{"formula": "Co at the fcc Cu Σ17(410)[001] symmetric tilt grain boundary", "case": "Γ = 1/0.79 atoms/nm²", "xc": "RPBE", "remark": "only its sign in r2SCAN was checked against measurements", "Rice-Wang change in the work of separation per solute atom (negative if embrittling) (solute at its most stable site on either fracture surface) [eV]": -0.11}
{"formula": "gas-phase oxidative addition Rh(MeCp) + H2O → RhH(MeCp)(OH)", "xc": "transition-state theory with Eckart tunneling on CCSD(T)//ωB97X-D3(BJ)", "remark": "the same calculation in ωB97M-V missed its lab check on rates; needs a change of spin, so may be far slower; may be far slower at low pressure; its basis overbinds saddles with such heavy atoms, so the barrier is probably too low", "log10 of the rate constant in cm³ molecule⁻¹ s⁻¹ (100 °C, singlet path, high-pressure limit)": -14.2, "log10 of the rate constant in cm³ molecule⁻¹ s⁻¹ (200 °C, singlet path, high-pressure limit)": -14.1, "log10 of the rate constant in cm³ molecule⁻¹ s⁻¹ (300 °C, singlet path, high-pressure limit)": -14.0, "log10 of the rate constant in cm³ molecule⁻¹ s⁻¹ (400 °C, singlet path, high-pressure limit)": -13.9}
{"formula": "aluminum–cesium neutral-atom pair in isolation", "case": "lowest state found, E(AB) − E(A) − E(B)", "xc": "scalar-relativistic PBE0", "remark": "not checked against measurements", "interaction energy (1.2 Å apart) [eV]": 70.91, "interaction energy (1.3 Å apart) [eV]": 51.05, "interaction energy (1.4 Å apart) [eV]": 36.54, "interaction energy (1.5 Å apart) [eV]": 26.02, "interaction energy (1.6 Å apart) [eV]": 18.48, "interaction energy (1.8 Å apart) [eV]": 9.293}
{"formula": "underdense amorphous InGaZnO4 of density 4.75 g/cm³", "case": "O atom (bonded to 1 In and 2 Ga; 2.98 Å from the defect) at an O vacancy holding one H (charge +1; as H on metal; the missing O was bonded to 1 Ga and 2 Zn; nearest metals Ga at 1.8 Å, Zn at 2.1 Å, Zn at 2.8 Å, In at 3.1 Å and Ga at 3.7 Å)", "xc": "r²SCAN", "remark": "such values missed their lab check; a learned potential made the glass", "quadrupole coupling C_Q of ¹⁷O [MHz]": 4.17, "field-gradient asymmetry η": 0.60}
{"formula": "aqueous conversion of [Zn(C2H2N3)(H2O)5]⁺ (octahedral, singlet, ligand bound by 1 ring N) to [Zn(C2H2N3)(H2O)4]⁺ (trigonal bipyramidal, singlet, ligand bound by 1 ring N)", "case": "balanced by liquid water; ligand, in any protonation state: 1,2,4-triazole", "xc": "LC-ωPBE-D3(BJ)/SMD//B3LYP-D4 with no outer waters", "remark": "not checked against measurements", "standard Gibbs energy change at 25 °C [kJ/mol]": -8.5}
{"formula": "AlH(N(CH3)2)/Mo(110)", "xc": "rev-vdW-DF2", "remark": "this method missed its lab check; a bond is so stretched that an adsorbate may be little more than its pieces", "formation energy (against Al(s), CH4(g), NH3(g) and H2(g)) [eV]": -0.31}
{"formula": "atomic I adsorbate/Al3Sc(111) (mixed Al/Sc termination)", "xc": "optB88-vdW//rev-vdW-DF2", "remark": "the same calculation in rev-vdW-DF2 missed its lab check", "adsorption energy (negative if bound) [eV]": -3.06, "formation energy (against HI(g) and H2(g)) [eV]": -1.98}
{"formula": "aqueous-phase rupture of the Si–O linkage in Si(OH)F2-OSi(OH)3, a cluster mimicking SiO2, by HF2⁻ in the presence of NH4⁺", "case": "3 further explicit waters, etchant at 1 mol/L, its parts already together, a second alternative to the lowest path found, associative path", "xc": "ωB97M-V/C-PCM//B3LYP-D4", "remark": "this method missed its lab check", "Gibbs energy barrier at 25 °C (largest rise from the reactants or any minimum reached first) [kJ/mol]": 44.1}